Within DFT-PBEsol, Ge2SeTe (Cm) (+2% biaxial strain in the (010) plane, other dimensions held) is found to have a m_e* of 0.23 m0.
Within DFT-PBE, W₂MoO₉ (Cmmm, no. 65) (under 5 GPa pressure) (remark: doubtful) is found to have a m_e* of 0.23 m0.
InGa₄YN₆ (P3m1, no. 156) was studied in DFT-PBEsol, where its m_e* equals 0.14 m0.
A nanosheet of ordered W₀.₂₅Mo₀.₇₅O₃ (in-plane ε_xx = ε_yy = -1%) was studied in DFT (LDA), where its m_e* equals 0.50 m0.
Within rVV10, Pb2ZnF6 (I4/mmm) (at 7.5 GPa) is found to have a m_e* of 0.87 m0.
Within RPBE, MgZn₂Se₃ (Imm2, no. 44) (+4.5% uniaxial deformation along [001], cell otherwise fixed) is found to have a m_e* of 0.13 m0.
Within DFT-r2SCAN, ZnSnO₂ (P4mm, no. 99) is found to have a m_e* of 0.50 m0.
Within rev-vdW-DF2, ordered InSe₀.₅S₀.₅ (Pnma, no. 62) is found to have a m_e* of 0.09 m0.
Within rev-vdW-DF2, cotunnite-type stannous chloride (Pnma, no. 62) (remark: doubtful) is found to have a m_e* of 0.90 m0.
Within DFT-PBEsol, manganese(II) oxide (MnO) (R3̄m, no. 166) is found to have a m_e* of 0.32 m0.
Within DFT-r2SCAN, ordered Na₀.₅Li₀.₅S (P6₃/mmc, no. 194) (ε_biax = +1.5% in the (0001) plane) is found to have a m_e* of 0.46 m0.
Within GLLB-SC, PbCdTe₂ (Pmn2₁, no. 31) is found to have a m_e* of 0.46 m0.
Rb2TaNbO6 (Pmm2) was studied in DFT-PBE (remark: doubtful), where its m_e* equals 0.51 m0.
Within DFT-r2SCAN, sinoite (disilicon dinitride oxide) is found to have a m_e* of 0.46 m0.
pre-perovskite PbTiO3 (I4/m) (+1% uniaxial strain along [001]) was studied in DFT-PBE, where its m_e* equals 1.09 m0.
Within DFT-PBEsol, ScInSi₂O₇ (C2, no. 5) is found to have a m_e* of 0.52 m0.